Calculated properties

Ni2Al3 in P-3m1, D5₁₃ structure, (0001)[-12-10] shear, all other stress components relaxed
functional: r²SCAN
remark: not checked against measurements; the indices depend on the axes' setting, which may be turned 180° about c from the usual one
engineering shear strain at peak shear stress: 19.2 %

platinum cobaltate in R-3m, delafossite structure, in shear on (0001) along [0-110], other stresses relaxed
functional: r²SCAN
remark: not checked against measurements; run without spin, though a magnetic state lies lower at the highest stress
engineering shear strain at peak shear stress: 35 %

iridium dioxide in P42/mnm, rutile-type, (010)[001] shear, all other stress components relaxed
functional: RPBE
remark: not checked against measurements; another distortion may set in much earlier
engineering shear strain at peak shear stress: 38.5 %

Al3Sc in Pm-3m, L12 structure, in shear on (001) along [100], other stresses relaxed
functional: PBEsol
remark: not checked against measurements; in r2SCAN an instability sets in before the peak
engineering shear strain at peak shear stress: 28 %

Si in P63/mmc, hexagonal-diamond structure, in shear on (0001) along [1-100], other stresses relaxed
functional: r²SCAN
remark: not checked against measurements
engineering shear strain at peak shear stress: 28 %

NbSi2 in P6222, C40 structure, in shear on (0001) along [-12-10], other stresses relaxed
functional: r²SCAN
remark: not checked against measurements
engineering shear strain at peak shear stress: 21 %

Pd2Al3 in P-3m1, D5₁₃ structure, (10-11)[-12-10] shear, all other stress components relaxed
functional: RPBE
remark: not checked against measurements; the indices depend on the axes' setting, which may be turned 180° about c from the usual one; in r2SCAN an instability sets in before the peak
engineering shear strain at peak shear stress: 24.5 %

cobalt metal in P63/mmc, pure shear stress on the (11-20) plane in the [0001] direction
functional: RPBE
remark: not checked against measurements; in PBEsol an instability sets in before the peak
engineering shear strain at peak shear stress: 15 %